DFT results

C3H5N3O2 in Pna21
functional: r2SCAN+rVV10
conduction-band density-of-states effective mass: 5.6 m0
conduction-band effective DOS at 300 K: 3.3e+20 per cm³
energy distance from the lowest conduction band to the next: 0.00 eV
mh*: 6.2 m0
hole DOS effective mass: 7.6 m0
valence band effective density of states Nv at 300 K: 5.2e+20 per cm³

LaAmI4 (lanthanum americium iodide) in C2/c
functional: r2SCAN+rVV10
conduction-band density-of-states effective mass: 3.1 m0
conduction-band effective DOS at 300 K: 1.4e+20 per cm³
energy of the next same-spin conduction band above the lowest conduction band: 0.00 eV
mh*: 0.37 m0
hole DOS effective mass: 2.2 m0
valence band effective density of states Nv at 300 K: 8.2e+19 per cm³

Na3LiZn2H8 in P-3m1
functional: DFT-r2SCAN
conduction-band density-of-states effective mass: 1.7 m0
conduction-band effective DOS at 300 K: 5.4e+19 per cm³
energy distance from the lowest conduction band to the next: 0.35 eV
mh*: 1.2 m0
hole DOS effective mass: 4.2 m0
valence band effective density of states Nv at 300 K: 2.2e+20 per cm³

Na6TeO6 in R-3
functional: DFT-r2SCAN
conduction-band density-of-states effective mass: 0.42 m0
conduction-band effective DOS at 300 K: 6.7e+18 per cm³
energy distance from the lowest conduction band to the next: 2.98 eV
mh*: 16 m0
hole DOS effective mass: 28 m0
valence band effective density of states Nv at 300 K: 3.8e+21 per cm³

Sn3(PO4)2 in P21/c
functional: DFT-r2SCAN
conduction-band density-of-states effective mass: 1.6 m0
conduction-band effective DOS at 300 K: 5.3e+19 per cm³
energy distance from the lowest conduction band to the next: 0.00 eV
mh*: 1.7 m0
hole DOS effective mass: 2.4 m0
valence band effective density of states Nv at 300 K: 9.1e+19 per cm³

C17H19ClN2O in P-1
functional: r2SCAN+rVV10
conduction-band density-of-states effective mass: 7.3 m0
conduction-band effective DOS at 300 K: 5e+20 per cm³
energy distance from the lowest conduction band to the next: 0.16 eV
mh*: 32 m0
hole DOS effective mass: 11 m0
valence band effective density of states Nv at 300 K: 9.8e+20 per cm³

K3Sn(HF2)F6 in C2/c
functional: DFT-r2SCAN
conduction-band density-of-states effective mass: 0.80 m0
conduction-band effective DOS at 300 K: 1.8e+19 per cm³
energy distance from the lowest conduction band to the next: 0.89 eV
mh*: 16 m0
hole DOS effective mass: 16 m0
valence band effective density of states Nv at 300 K: 1.7e+21 per cm³

Li4FeTeO6 in C2
functional: r2SCAN+U
conduction-band density-of-states effective mass: 0.40 m0
conduction-band effective DOS at 300 K: 6.2e+18 per cm³
energy of the next same-spin conduction band above the lowest conduction band: 3.31 eV
energy distance to the bottom of the conduction band of opposite spin: 0.11 eV
mh*: 9.7 m0
hole DOS effective mass: 8.7 m0

C5H4O2N4 in P-1
functional: r2SCAN+rVV10
conduction-band density-of-states effective mass: 6.2 m0
conduction-band effective DOS at 300 K: 3.9e+20 per cm³
energy distance from the lowest conduction band to the next: 0.07 eV
mh*: 5.0 m0
hole DOS effective mass: 4.8 m0
valence band effective density of states Nv at 300 K: 2.6e+20 per cm³

CuGaICl3 in P1
functional: r2SCAN+rVV10
conduction-band density-of-states effective mass: 0.52 m0
conduction-band effective DOS at 300 K: 9.4e+18 per cm³
energy distance from the lowest conduction band to the next: 1.84 eV
mh*: 5.7 m0
hole DOS effective mass: 9.7 m0
valence band effective density of states Nv at 300 K: 7.6e+20 per cm³

K2NaBiF6 (potassium sodium bismuth fluoride) in P21/c
functional: DFT-r2SCAN
conduction-band density-of-states effective mass: 2.7 m0
conduction-band effective DOS at 300 K: 1.1e+20 per cm³
energy distance from the lowest conduction band to the next: 0.00 eV
mh*: 11 m0
hole DOS effective mass: 21 m0
valence band effective density of states Nv at 300 K: 2.4e+21 per cm³

C7H2N4O4 in P21/c
functional: r2SCAN+rVV10
conduction-band density-of-states effective mass: 3.2 m0
conduction-band effective DOS at 300 K: 1.4e+20 per cm³
energy distance from the lowest conduction band to the next: 0.08 eV
mh*: 4.2 m0
hole DOS effective mass: 6.7 m0
valence band effective density of states Nv at 300 K: 4.4e+20 per cm³

Rb5H4Cl in Immm
functional: r2SCAN+rVV10
conduction-band density-of-states effective mass: 1.1 m0
conduction-band effective DOS at 300 K: 2.9e+19 per cm³
energy distance from the lowest conduction band to the next: 0.09 eV
mh*: 1.9 m0
hole DOS effective mass: 3.3 m0
valence band effective density of states Nv at 300 K: 1.5e+20 per cm³

KNa2NiO2 (potassium sodium nickel oxide) in I4/mmm
functional: DFT-r2SCAN
conduction-band density-of-states effective mass: 19 m0
conduction-band effective DOS at 300 K: 2e+21 per cm³
energy of the next same-spin conduction band above the lowest conduction band: 0.72 eV
mh*: 9.3 m0
hole DOS effective mass: 7.7 m0
valence band effective density of states Nv at 300 K: 5.4e+20 per cm³

apatite-type Sr5(PO4)3Cl
functional: DFT-r2SCAN
conduction-band density-of-states effective mass: 0.49 m0
conduction-band effective DOS at 300 K: 8.5e+18 per cm³
energy distance from the lowest conduction band to the next: 0.67 eV
mh*: 7.1 m0
hole DOS effective mass: 9.9 m0
valence band effective density of states Nv at 300 K: 7.9e+20 per cm³

Ba4La2Cu6O13 (barium lanthanum copper oxide) in Fmmm
functional: DFT-r2SCAN
conduction-band density-of-states effective mass: 1.2 m0
conduction-band effective DOS at 300 K: 3.3e+19 per cm³
energy of the next same-spin conduction band above the lowest conduction band: 0.01 eV
mh*: 1.1 m0
hole DOS effective mass: 3.0 m0
valence band effective density of states Nv at 300 K: 1.3e+20 per cm³

C30H22N4O8 in P-1
functional: r2SCAN+rVV10
conduction-band density-of-states effective mass: 8.0 m0
conduction-band effective DOS at 300 K: 5.6e+20 per cm³
energy distance from the lowest conduction band to the next: 0.11 eV
mh*: 21 m0
hole DOS effective mass: 9.4 m0
valence band effective density of states Nv at 300 K: 7.3e+20 per cm³

AgScS2 in R-3m
functional: DFT-r2SCAN
conduction-band density-of-states effective mass: 1.1 m0
conduction-band effective DOS at 300 K: 2.8e+19 per cm³
energy distance from the lowest conduction band to the next: 0.76 eV
mh*: 0.59 m0
hole DOS effective mass: 0.93 m0
valence band effective density of states Nv at 300 K: 2.2e+19 per cm³

Ba2CoCl6 (barium cobalt chloride) in P21/c
functional: r2SCAN+U+rVV10
conduction-band density-of-states effective mass: 13 m0
conduction-band effective DOS at 300 K: 1.2e+21 per cm³
energy of the next same-spin conduction band above the lowest conduction band: 0.04 eV
mh*: 4.0 m0
hole DOS effective mass: 4.9 m0
valence band effective density of states Nv at 300 K: 2.7e+20 per cm³

Zn3MnSe4 (zinc manganese selenide) in P-43m
functional: DFT-r2SCAN
conduction-band density-of-states effective mass: 0.18 m0
conduction-band effective DOS at 300 K: 1.9e+18 per cm³
energy of the next same-spin conduction band above the lowest conduction band: 0.47 eV
mh*: 1.6 m0
hole DOS effective mass: 4.3 m0
valence band effective density of states Nv at 300 K: 2.2e+20 per cm³

Ba2MgSb2 (barium magnesium antimonide) in Cmc21
functional: r2SCAN+rVV10
conduction-band density-of-states effective mass: 0.46 m0
conduction-band effective DOS at 300 K: 7.9e+18 per cm³
energy distance from the lowest conduction band to the next: 0.74 eV
mh*: 0.60 m0
hole DOS effective mass: 0.61 m0
valence band effective density of states Nv at 300 K: 1.2e+19 per cm³

LiAg2AsBr6 in R3
functional: r2SCAN+rVV10
conduction-band density-of-states effective mass: 1.8 m0
conduction-band effective DOS at 300 K: 6.1e+19 per cm³
energy distance from the lowest conduction band to the next: 0.23 eV
mh*: 1.2 m0
hole DOS effective mass: 3.7 m0
valence band effective density of states Nv at 300 K: 1.8e+20 per cm³

CaWF5 (calcium tungsten fluoride) in C2/c
functional: r2SCAN+U
conduction-band density-of-states effective mass: 0.68 m0
conduction-band effective DOS at 300 K: 1.4e+19 per cm³
energy of the next same-spin conduction band above the lowest conduction band: 0.82 eV
mh*: 49 m0
hole DOS effective mass: 19 m0
valence band effective density of states Nv at 300 K: 2.2e+21 per cm³

TaV(PO4)3 in R3c
functional: r2SCAN+U
conduction-band density-of-states effective mass: 6.5 m0
conduction-band effective DOS at 300 K: 4.2e+20 per cm³
energy of the next same-spin conduction band above the lowest conduction band: 0.00 eV
energy distance to the bottom of the conduction band of opposite spin: 0.83 eV
mh*: 5.5 m0
hole DOS effective mass: 2.8 m0